Calculated properties

Within r²SCAN+rVV10, the etch step (*O)3Si(OH) + HF(g) + HF(g) → (*O)2SiF(OH) + *OH + HF(g) (HF breaking the Si-O back bond, with a second HF as the proton's relay) on amorphous SiO₂ with a surface OH concentration of 4.1 × 10¹⁴ cm⁻² (four-coordinate silicon site, initial bond distances to oxygen 1.59, 1.61, 1.64 and 1.65 Å, 1.45 nm² cell) (remark: one patch of a glass that a learned potential made; one site of one small amorphous model; the surface is metastable, as it has a lower form) is found to have a zero-point vibrational energy correction to the coadsorption energy of both reactants before reaction of 0.17 eV. Within r2SCAN, an O atom (bonded to 2 In and 2 Ga; 3.76 Å from the defect) at an O vacancy (charge +2; the missing O was bonded to 4 In; nearest metals In at 2.2 Å, In at 2.4 Å, In at 2.7 Å, In at 2.7 Å and In at 3.3 Å) in amorphous In-Ga oxide (In:Ga = 3:1) (remark: not checked against measurements; a learned potential made the glass; includes a lasting rearrangement of the glass; without the cell's charged background, about 0.2 eV higher per unit of positive charge; with the core hole its sign may differ) is found to have an O 1s binding energy shift in the initial-state approximation, relative to the O mean in the pristine film of 0.92 eV and a defect-induced initial-state shift in the O 1s binding energy of the same atom of 0.01 eV. An O atom (bonded to 5 Zn; 3.92 Å from the defect) at interstitial H (charge -1; as H on metal; nearest metals Zn at 1.8 Å, Zn at 1.8 Å, Zn at 2.6 Å, Zn at 2.8 Å and Zn at 2.8 Å) in amorphous Ga-Zn oxide (Ga:Zn = 1:5) was studied in r2SCAN (remark: such values missed their lab check; a learned potential made the glass; usually not the lowest form at this charge), where its ¹⁷O QCC (C_Q) equals 2.67 MHz and its asymmetry η_Q of the quadrupole coupling tensor equals 0.46. A surface Si atom (bonded to 3 Co and 2 Si, and to Br and Ti of the adsorbate; 0.1 Å below the adsorbate-free surface's top heavy atom; one of 2 alike) beside intact adsorbed TiBr4 on CoSi₂(111) (bare, Si-Co-Si termination) (adsorbed at an areal density of 0.91/nm²) was studied in r²SCAN+rVV10 (remark: partly dissociated, with a bond stretched by over 18%; at best metastable, as a reacted form is lower), where its shortest Si-Co bond distance equals 2.18 Å, its longest Si-Co bond distance equals 2.30 Å, its Si-Si bond length (min) equals 2.55 Å, its longest Si-Si bond distance equals 2.57 Å, its distance from surface Si to the bonded Br atom of the adsorbate equals 2.47 Å and its distance from surface Si to the bonded Ti atom of the adsorbate equals 2.87 Å. C interstitial near the nitrided SiO₂/4H-SiC interface on the polar faces (0.6 Å into the amorphous SiO2 from interface 2, the C face, (000-1), of 4H-SiC against nitrided SiO2, bonded to 1 C + 1 O at charge +2, bonded to 1 C + 1 O + 1 Si at charge -2) was studied in r2SCAN (remark: one site in one model; includes a wider rearrangement of the stack; the same calculation in HSE06 missed its lab check), where its Hubbard U of the defect level, U_eff, with q = +1 as the middle charge state equals 0.11 eV. Within PBE0-D3(BJ)//ωB97X-D3(BJ), the gas-phase dissociative ionization e⁻ + Hf(NMe2)4 → Hf(NMe2)3 + NMe2⁺ (rearranged) + 2 e⁻ (remark: not checked against measurements) is found to have an E_th (thermochemical, 0 K) of 9.84 eV. Within r2SCAN, an O atom (bonded to 1 In and 3 Zn; 2.94 Å from the defect) at an O vacancy holding two H (charge 0; as two H on metals; the missing O was bonded to 4 Zn; nearest metals Zn at 1.7 Å, Zn at 2.0 Å, Zn at 2.1 Å, Zn at 2.6 Å and In at 3.1 Å) in non-crystalline In-Zn oxide of metal composition In:Zn = 1:5 (remark: not checked against measurements; a learned potential made the glass; with the core hole its sign may differ) is found to have an O 1s binding energy shift in the initial-state approximation, relative to the O mean in the pristine film of -0.17 eV and a defect-induced initial-state shift in the O 1s binding energy of the same atom of 0.05 eV. BAs (F-43m) with Ge on 6.25% of the B sites (2.3×10²¹ cm⁻³) (periodic array of neutral dopants, at the undoped r2SCAN lattice, no spin-orbit coupling) was studied in TASK on r²SCAN geometries (remark: not checked against measurements), where its zone-folding-corrected Fermi velocity ratio v_F(doped)/v_F(undoped band) equals 1, its Fermi-surface spectral weight of the unfolded band equals 87 %, its Ge-derived fraction of the band at the Fermi level E_F equals 9.8 % and its site-projected band weight at the Fermi surface (replaced atom, before doping) equals 2.8 %. Cobalt on the hafnium site in HZO [Pc, no. 7] (polar orthorhombic phase, Hf and Zr in alternate (001) planes, charge -1, spin 2, about C1 symmetry, nucleus: Zr with 7 O at 2.00 to 2.29 Å, 3.54 Å from the atom with the most spin) was studied in HSE06 (remark: hardly checked against measurements for such a metal; the isotropic part is numerically unsure by about 3 MHz; the isotropic part lacks core polarization), where its ⁹¹Zr isotropic hyperfine coupling constant equals -1.87 MHz. Al(C₂H₅)₂ adsorbed on the (100) facet of NiAl with Al as the terminating layer was studied in rev-vdW-DF2, where its shortest Al(adsorbate)–Al(surface) bond length equals 2.69 Å, its shortest interfacial C–Al bond, adsorbate C to surface Al equals 2.14 Å, its max. Al-C bond length (adsorbate) equals 2.34 Å and its C-C bond length of the adsorbed species equals 1.53 Å. interstitial H in amorphous In-Ga-Zn oxide (In:Ga:Zn = 1:1:2) (mean over 8 sites with 1 Ga + 1 Zn around the site, Fermi level at the conduction band minimum, against ½H2) was studied in HSE06 (remark: a learned potential made the glass; not checked against measurements), where its E_f (q = -1, hydride only at q = -1) equals 1.08 eV. Within r²SCAN+rVV10, C₂H₆ adsorbed on chlorinated m-HfO₂(-111) (2.3 nm⁻² terminal Cl, 6.9 nm⁻² bridging Cl) (associative (non-dissociative) adsorption at 0.76 nm⁻²) is found to have a surface preparation energy (distortion to the adsorption geometry) of 0.00 eV, a distortion energy of the adsorbate, E_dist,ads of 0.00 eV, an adsorbate-surface interaction energy relative to the deformed fragments of -0.23 eV and a ΔE_c,nl on adsorption (nonlocal dispersion term) of -0.17 eV.